Computed values

With PBE, we obtain for Cu6ZnGe [P-6m2] (+1.6% biaxial strain in the (0001) plane) a DOS within ~0.2 eV of E_F of 0.320 states/eV per atom.

With r2SCAN, we obtain for TaWS2Se2 [P3m1] a DOS within ~0.2 eV of E_F of 0.408 states/eV per atom.

Calculations on α-ZrSi [Pnma] (-2.4% biaxial strain in the (001) plane) with PBEsol yield a DOS within ~0.2 eV of E_F of 0.274 states/eV per atom, a strain energy E_s of 21.77 meV/atom and an average in-plane stress (σ_xx + σ_yy)/2 (tensile > 0) of -8.725 GPa.

With rev-vdW-DF2, we obtain for MoReS₃Se [#156] (-1.5% uniaxial strain parallel to [11̄00]) a DOS within ~0.2 eV of E_F of 0.382 states/eV per atom.